DFT results

With r2SCAN shifted to the HSE06 gap + spin-orbit coupling, we obtain for Cs2PaOCl5 (space group I4mm) a refractive index at long wavelengths of 1.69, an electronic permittivity of 2.87, a refractive index at 589 nm of 1.72, a birefringence at long wavelengths of 0.012, a birefringence at 589 nm of 0.010 and a Abbe number of 43.
In experiments on PbS (Fm-3m), the refractive index is 4.2. In experiments on PbS (NaCl type, Fm-3m), the electronic permittivity is 18.5. With r2SCAN shifted to the HSE06 gap + spin-orbit coupling, we obtain for PbS (lead sulfide) (space group P63mc) a refractive index at long wavelengths of 3.56, an electronic permittivity of 12.7, a refractive index at 589 nm of 4.30, a birefringence at long wavelengths of 0.283, a birefringence at 589 nm of 0.617 and an onset of direct absorption at 1 per μm of 0.59 eV.
With r2SCAN+U shifted to the HSE06 gap, we obtain for MgNiGe2O6 (space group C2/c) a refractive index at long wavelengths of 1.83, an electronic permittivity of 3.35, a refractive index at 589 nm of 1.86, a birefringence at long wavelengths of 0.029, a birefringence at 589 nm of 0.030 and a Abbe number of 41.
With r2SCAN shifted to the HSE06 gap, we obtain for LiO2 (space group Pbca) a refractive index at long wavelengths of 2.12, an electronic permittivity of 4.51, a refractive index at 589 nm of 2.67, a birefringence at long wavelengths of 1.016, a birefringence at 589 nm of 1.897 and an onset of direct absorption at 1 per μm of 1.98 eV.
Calculations on intermetallic BaMgSn (space group Pnma) with r2SCAN shifted to the HSE06 gap + spin-orbit coupling yield a refractive index at long wavelengths of 5.16, an electronic permittivity of 26.6, a refractive index at 589 nm of 4.01, a birefringence at long wavelengths of 1.217, a birefringence at 589 nm of 0.596 and an onset of direct absorption at 1 per μm of 0.23 eV.
With r2SCAN+U+rVV10 shifted to the HSE06 gap, we obtain for Cs2AgFeCl6 double perovskite a refractive index at long wavelengths of 2.04, an electronic permittivity of 4.16, a refractive index at 589 nm of 2.28, an onset of direct absorption at 1 per μm of 2.59 eV, a theoretical onset above band gap of 0.42 eV and an onset of direct absorption at 10 per μm of 2.64 eV.
Calculations on TlPbNdBr6 (thallium lead neodymium bromide) (space group P-31c) with r2SCAN+rVV10 shifted to the HSE06 gap yield a refractive index at long wavelengths of 2.00, an electronic permittivity of 3.99, a refractive index at 589 nm of 2.08, a birefringence at long wavelengths of 0.045, a birefringence at 589 nm of 0.052 and a Abbe number of 18.
Calculations on K2AuTaS4 (space group Fddd) with r2SCAN+rVV10 shifted to the HSE06 gap yield a refractive index at long wavelengths of 2.23, an electronic permittivity of 4.97, a refractive index at 589 nm of 2.36, a birefringence at long wavelengths of 0.180, a birefringence at 589 nm of 0.207 and a Abbe number of 12.
Calculations on KTl2CdCl5 (potassium thallium cadmium chloride) (space group Immm) with r2SCAN+rVV10 shifted to the HSE06 gap yield a refractive index at long wavelengths of 1.87, an electronic permittivity of 3.48, a refractive index at 589 nm of 1.92, a birefringence at long wavelengths of 0.074, a birefringence at 589 nm of 0.084 and a Abbe number of 24.
Calculations on GeBr3Cl (space group Pmn21) with r2SCAN+rVV10 shifted to the HSE06 gap yield a refractive index at long wavelengths of 1.82, an electronic permittivity of 3.30, a refractive index at 589 nm of 1.86, a birefringence at long wavelengths of 0.045, a birefringence at 589 nm of 0.051 and a Abbe number of 28.
With r2SCAN+rVV10 shifted to the HSE06 gap, we obtain for ordered Rb0.375K0.625Cl (space group R-3m) a refractive index at long wavelengths of 1.54, an electronic permittivity of 2.39, a refractive index at 589 nm of 1.56, a birefringence at long wavelengths of 0.000, a birefringence at 589 nm of 0.000 and a Abbe number of 51.
With r2SCAN+rVV10 shifted to the HSE06 gap, we obtain for K2AuH (potassium gold hydride) (space group Cmcm) a refractive index at long wavelengths of 2.37, an electronic permittivity of 5.62, a refractive index at 589 nm of 2.73, a birefringence at long wavelengths of 0.596, a birefringence at 589 nm of 0.779 and an onset of direct absorption at 1 per μm of 1.72 eV.
Calculations on Ca2MnIrO6 (calcium manganese iridium oxide) (space group P21/m) with r2SCAN+U shifted to the HSE06 gap yield a refractive index at long wavelengths of 3.20, an electronic permittivity of 10.2, a refractive index at 589 nm of 2.34, a birefringence at long wavelengths of 0.920, a birefringence at 589 nm of 1.467 and an onset of direct absorption at 1 per μm of 1.25 eV.
Calculations on ordered Rb0.5Na0.5NiCl4 (space group R-3) with r2SCAN+U+rVV10 shifted to the HSE06 gap yield a refractive index at long wavelengths of 1.90, an electronic permittivity of 3.61, a refractive index at 589 nm of 2.10, a birefringence at long wavelengths of 0.012, a birefringence at 589 nm of 0.017 and an onset of direct absorption at 1 per μm of 2.64 eV.
With r2SCAN shifted to the HSE06 gap, we obtain for SrSiF (space group R-3m) a refractive index at long wavelengths of 2.74, an electronic permittivity of 7.52, a refractive index at 589 nm of 3.71, a birefringence at long wavelengths of 0.301, a birefringence at 589 nm of 0.316 and an onset of direct absorption at 1 per μm of 2.06 eV.
With r2SCAN+rVV10 shifted to the HSE06 gap, we obtain for GeCl2 (space group C2/c) a refractive index at long wavelengths of 2.10, an electronic permittivity of 4.39, a refractive index at 589 nm of 2.19, a birefringence at long wavelengths of 0.183, a birefringence at 589 nm of 0.211 and a Abbe number of 16.